- bixbyite In2O3, zinc–gallium defect pair (ZnIn–GaIn), charge 0, spin 1/2, on the In site with 6 O at a mean 2.18 Å and the In site with 6 O at a mean 2.19 Å, about C1 symmetry, nucleus: In with 6 O at 2.13 to 2.27 Å, 4.83 Å from the atom with the most spin: HSE06 (remark: a lower, rearranged state exists; the sign means little, as η is near 1) quadrupole coupling eQVzz/h of ¹¹⁵In 99.4 MHz, field-gradient asymmetry η 0.95